Simulation summary

Task: estimate the LAK result for W<sub>3</sub>ZrSi<sub>4</sub> (Pmm2, No. 25).
Answer: N(E) within ~0.2 eV of E<sub>F</sub> 0.371 states/eV per atom

Task: estimate the DFT-LDA result for zinc-blende CdS (F-43m) (+2% biaxial strain in the (001) plane).
Answer: strain energy per atom 3.008 meV/atom and average in-plane stress (σ<sub>xx</sub> + σ<sub>yy</sub>)/2 (tensile > 0) 0.984 GPa